r2SCAN meta-GGA predicts that Mn2Ni4CuSb (I4/mmm) has a volume of 12.8 Å³/atom.